Calculated properties

| Compound | Space group | System | Method | Remark | V/N [A^3/atom] |
|---|---|---|---|---|---|
| Al2W2O7 | C2/m, no. 12 | - | r²SCAN | doubtful | 11 |
| Sc2CuC2 | C2/m, no. 12 | uniaxial strain ∥ [001]: -1% | r²SCAN | - | 14 |
| TaCoNiTi | F-43m | - | BLYP | - | 14 |
| In3N2As | I4/mmm, no. 139 | - | AM05 | - | 16 |